Calculated properties

Ag2PbOsCl8 (space group P2/m); r2SCAN+rVV10; energy cost of exfoliation per unit area (ΔE_exf) 15.5 meV/Å^2; exfoliation energy per atom 69 meV atom⁻¹; single-layer electronic density of states at the Fermi energy 0.26 per eV per atom; monolayer work function 6.22 eV
RuSe2 (space group P21/m); r2SCAN+rVV10; energy cost of exfoliation per unit area (ΔE_exf) 24.0 meV/Å^2; exfoliation energy per atom 83 meV atom⁻¹; depth of the monolayer valence band maximum below the vacuum level 5.41 eV; monolayer electron affinity 4.43 eV